Task: estimate the DD-PBE0 result for oxygen vacancy in amorphous mixed In–Ga oxide, metal ratio In:Ga = 1:1 (180-atom cell, configuration 7, Fermi energy at the conduction band edge, ½O₂ reference) (remark: a learned potential made the glass; not checked against measurements; corrected for the glass's own relaxation).
Answer: formation energy at the most stable site (charge +2) 2.79 eV

Task: estimate the HSE06 result for V_O in amorphous In-Ga-Zn-O (In:Ga:Zn = 1:1:2 at. ratio) (162-atom cell, configuration 2, Fermi energy at the conduction band edge, ½O₂ reference) (remark: a learned potential made the glass; not checked against measurements).
Answer: formation energy at the most stable site (charge +2) 2.20 eV and formation energy at the most stable site (charge 0) 2.58 eV

Q: What does DD-PBE0 give for interstitial H in amorphous In-Zn oxide (In:Zn = 2:1) (168-atom sample no. 5, Fermi level at the conduction band minimum, against ½H2) (remark: a learned potential made the glass; not checked against measurements; includes a lasting rearrangement of the glass)?
A: The formation energy at the most stable site (charge -1, as a hydroxyl beside two trapped electrons) is 0.21 eV.

Q: What does HSE06 give for interstitial H in amorphous In-Ga-Zn oxide (In:Ga:Zn = 1:3:6) (154-atom sample no. 2, Fermi level at the conduction band minimum, against ½H2) (remark: a learned potential made the glass; not checked against measurements)?
A: The formation energy at the most stable site (charge +1) is -0.87 eV, the formation energy at the most stable site (charge -1, counting only the hydride at -1) is 0.40 eV and the formation energy at the most stable site (charge -1, as a hydroxyl beside two trapped electrons) is -0.06 eV.

Q: What does HSE06 (relaxed in HSE06) give for an O vacancy in amorphous In2O3 (180-atom sample no. 2, Fermi level at the conduction band minimum, against ½O2) (remark: a learned potential made the glass; not checked against measurements)?
A: The formation energy at the most stable site (charge +2) is 1.05 eV and the formation energy at the most stable site (charge 0) is 2.21 eV.

Q: What does DD-PBE0 give for interstitial H in amorphous In-Ga oxide (In:Ga = 1:5) (180-atom sample no. 6, Fermi level at the conduction band minimum, against ½H2) (remark: a learned potential made the glass; not checked against measurements)?
A: The formation energy at the most stable site (charge +1) is -0.27 eV and the formation energy at the most stable site (charge -1, counting only the hydride at -1) is 0.07 eV.

Task: estimate the DD-PBE0 result for interstitial H in a-InGaZnO₄ cooled at a rate of 270 K ps⁻¹ (averaged over samples, E_F at the CBM, relative to ½H₂) (remark: a learned potential made the glass; not checked against measurements).
Answer: formation energy at the most stable site (charge +1) -0.73 eV and formation energy at the most stable site (charge -1, counting only the hydride at -1) 0.12 eV

Q: What does r2SCAN give for V_O in amorphous In-Ga-Zn-O (In:Ga:Zn = 4:2:3 at. ratio) (168-atom cell, configuration 4, Fermi energy at the conduction band edge, ½O₂ reference) (remark: a learned potential made the glass; not checked against measurements)?
A: The formation energy at the most stable site (charge +2) is 1.72 eV and the formation energy at the most stable site (charge 0) is 2.72 eV.

Q: What does HISS give for V_O in amorphous In-Ga-Zn-O (In:Ga:Zn = 3:1:2 at. ratio) (168-atom cell, configuration 6, Fermi energy at the conduction band edge, ½O₂ reference) (remark: a learned potential made the glass; not checked against measurements; corrected for the glass's own relaxation)?
A: The formation energy at the most stable site (charge 0) is 2.84 eV.

Task: estimate the DD-PBE0 result for interstitial H in amorphous In-Zn oxide (In:Zn = 1:1) (162-atom sample no. 3, Fermi level at the conduction band minimum, against ½H2) (remark: a learned potential made the glass; not checked against measurements).
Answer: formation energy at the most stable site (charge +1) -1.06 eV and formation energy at the most stable site (charge -1, counting only the hydride at -1) 0.95 eV

Q: What does HISS give for oxygen vacancy (V_O) in a-Ga₂O₃ (180-atom cell, configuration 4, Fermi energy at the conduction band edge, ½O₂ reference) (remark: a learned potential made the glass; not checked against measurements; corrected for the glass's own relaxation)?
A: The formation energy at the most stable site (charge +2) is 4.95 eV.

Task: estimate the HISS result for H at an interstitial site in amorphous In-Ga-Zn oxide (In:Ga:Zn = 1:3:2 at. ratio) (168-atom cell, configuration 7, Fermi energy at the conduction band edge, ½H₂ reference) (remark: a learned potential made the glass; not checked against measurements).
Answer: formation energy at the most stable site (charge +1) -0.09 eV, formation energy at the most stable site (charge -1, counting only the hydride at -1) -0.18 eV and formation energy at the most stable site (charge -1, as a hydroxyl beside two trapped electrons) -0.29 eV

Task: estimate the HSE06 result for interstitial H in amorphous In-Ga-Zn oxide (In:Ga:Zn = 1:4:1) (174-atom sample no. 7, Fermi level at the conduction band minimum, against ½H2) (remark: a learned potential made the glass; not checked against measurements; includes a lasting rearrangement of the glass).
Answer: formation energy at the most stable site (charge -1, as a hydroxyl beside two trapped electrons) 0.44 eV

Task: estimate the HSE06 (relaxed in HSE06) result for an O vacancy in amorphous Ga-Zn oxide (Ga:Zn = 5:1) (174-atom sample no. 1, Fermi level at the conduction band minimum, against ½O2) (remark: a learned potential made the glass; not checked against measurements; corrected for the glass's own relaxation).
Answer: formation energy at the most stable site (charge +2) 3.29 eV

Task: estimate the HSE06 (relaxed in HSE06) result for interstitial H in amorphous In-Ga-Zn oxide (In:Ga:Zn = 3:2:1) (mean over samples, Fermi level at the conduction band minimum, against ½H2) (remark: a learned potential made the glass; not checked against measurements).
Answer: formation energy at the most stable site (charge +1) -1.09 eV and formation energy at the most stable site (charge -1, counting only the hydride at -1) 0.76 eV

Task: estimate the HSE06 result for oxygen vacancy in amorphous mixed Ga–Zn oxide, metal ratio Ga:Zn = 1:5 (150-atom cell, configuration 7, Fermi energy at the conduction band edge, ½O₂ reference) (remark: a learned potential made the glass; not checked against measurements).
Answer: formation energy at the most stable site (charge 0) 2.69 eV

Q: What does r2SCAN give for H_i defect in amorphous Ga-Zn oxide, cation ratio Ga:Zn = 2:1 (168-atom cell, configuration 6, Fermi energy at the conduction band edge, ½H₂ reference) (remark: a learned potential made the glass; not checked against measurements)?
A: The formation energy at the most stable site (charge +1) is -0.49 eV and the formation energy at the most stable site (charge -1, counting only the hydride at -1) is 0.68 eV.

Q: What does HISS give for interstitial H in amorphous In-Ga-Zn oxide (In:Ga:Zn = 4:1:1) (174-atom sample no. 2, Fermi level at the conduction band minimum, against ½H2) (remark: a learned potential made the glass; not checked against measurements)?
A: The formation energy at the most stable site (charge +1) is -0.98 eV and the formation energy at the most stable site (charge -1, counting only the hydride at -1) is 0.40 eV.

Task: estimate the HSE06 (relaxed in HSE06) result for H at an interstitial site in amorphous In-Ga-Zn oxide (In:Ga:Zn = 10:1:1 at. ratio) (177-atom cell, configuration 6, Fermi energy at the conduction band edge, ½H₂ reference) (remark: a learned potential made the glass; not checked against measurements).
Answer: formation energy at the most stable site (charge +1) -1.53 eV and formation energy at the most stable site (charge -1, counting only the hydride at -1) 0.66 eV

Q: What does r2SCAN give for H at an interstitial site in amorphous In-Ga-Zn oxide (In:Ga:Zn = 2:2:1 at. ratio) (168-atom cell, configuration 1, Fermi energy at the conduction band edge, ½H₂ reference) (remark: a learned potential made the glass; not checked against measurements; the trap may ionise in a larger cell; includes a lasting rearrangement of the glass)?
A: The formation energy at the most stable site (charge -1, as a hydroxyl beside two trapped electrons) is 0.63 eV.

Task: estimate the r2SCAN result for V_O in amorphous In-Ga-Zn-O (In:Ga:Zn = 1:2:1 at. ratio) (171-atom cell, configuration 8, Fermi energy at the conduction band edge, ½O₂ reference) (remark: a learned potential made the glass; not checked against measurements; corrected for the glass's own relaxation).
Answer: formation energy at the most stable site (charge +2) 2.46 eV

Task: estimate the HISS result for oxygen vacancy in amorphous mixed In–Zn oxide, metal ratio In:Zn = 1:3 (153-atom cell, configuration 2, Fermi energy at the conduction band edge, ½O₂ reference) (remark: a learned potential made the glass; not checked against measurements).
Answer: formation energy at the most stable site (charge +2) 2.47 eV and formation energy at the most stable site (charge 0) 3.07 eV

Task: estimate the HISS result for an O vacancy in amorphous In-Ga-Zn oxide (In:Ga:Zn = 2:1:3) (162-atom sample no. 7, Fermi level at the conduction band minimum, against ½O2) (remark: a learned potential made the glass; not checked against measurements).
Answer: formation energy at the most stable site (charge +2) 3.45 eV and formation energy at the most stable site (charge 0) 2.99 eV

Q: What does HSE06 give for H_i defect in amorphous In-Zn oxide, cation ratio In:Zn = 1:5 (150-atom cell, configuration 3, Fermi energy at the conduction band edge, ½H₂ reference) (remark: a learned potential made the glass; not checked against measurements; includes a lasting rearrangement of the glass)?
A: The formation energy at the most stable site (charge -1, as a hydroxyl beside two trapped electrons) is -0.17 eV.

Task: estimate the r2SCAN result for oxygen vacancy in amorphous mixed Ga–Zn oxide, metal ratio Ga:Zn = 1:1 (162-atom cell, configuration 6, Fermi energy at the conduction band edge, ½O₂ reference) (remark: a learned potential made the glass; not checked against measurements).
Answer: formation energy at the most stable site (charge +2) 3.06 eV and formation energy at the most stable site (charge 0) 2.97 eV

Q: What does DD-PBE0 give for H_i defect in amorphous In-Ga oxide, cation ratio In:Ga = 2:1 (180-atom cell, configuration 3, Fermi energy at the conduction band edge, ½H₂ reference) (remark: a learned potential made the glass; not checked against measurements)?
A: The formation energy at the most stable site (charge +1) is -1.10 eV and the formation energy at the most stable site (charge -1, counting only the hydride at -1) is 0.68 eV.